DFT results

Sc5ZrRh6 (010) (Cmmm), 6.7 Å thick film | HSE (remark: doubtful: it includes the strain energy of another functional's geometry) | surface energy σ: 1.71 J/m²
La2NTe (001) (P4/nmm), 9.3 Å thick film | GGA-PBEsol | work function: 1.78 eV
ordered Zr0.75Ti0.25O2 (010) (Cmmm), 10.2 Å thick film | DFT-LDA (remark: doubtful: it includes the strain energy of another functional's geometry) | surface energy σ: 1.22 J/m²
Ga5Al2Sb7 (I-4m2), As dopant on a Sb site (site 4 of 4), site fraction 1/14 | r2SCAN+SOC (remark: doubtful: it includes the strain energy of another functional's geometry) | substitution energy E_sub: -0.25 eV
ordered In0.5Ga0.5N (Cm), Ge dopant on an In site (site 2 of 4), site fraction 1/8 | HSE (remark: doubtful: it includes the strain energy of another functional's geometry) | substitution energy E_sub: 0.66 eV
SbS2 (C2/m), two-dimensional crystal, 1 monolayer | HSEsol | computed E_g: 2.10 eV
RhPt8Al2 (001) (C2/m), 11.8 Å thick film | TM (remark: doubtful: it includes the strain energy of another functional's geometry) | surface energy σ: 2.31 J/m²
Ba3FeBi2O9 (P-3m1), neutral O vacancy (next to 1 Fe), 30-atom cell, from the pure elements | MS0 (remark: doubtful: it includes the strain energy of another functional's geometry) | formation energy E_f: 1.62 eV